First-principles data

crystal & method & remark & result \\
\hline
gas-phase ion-pair formation e⁻ + Ga(OiPr) → Ga⁺ + OiPr⁻ + e⁻ & CCSD(T)//ωB97X-D3(BJ) & not checked against measurements & thermochemical threshold at 0 K 8.38 eV \\
gas-phase reaction Ti(CH3)2Cp2 → Ti(CH3)2Cp + Cp & ωB97M-V//PBE0-D3(BJ) & not checked against measurements; unsure, as CCSD(T) disagrees & reaction enthalpy at 298 K 307.6 kJ mol⁻¹ \\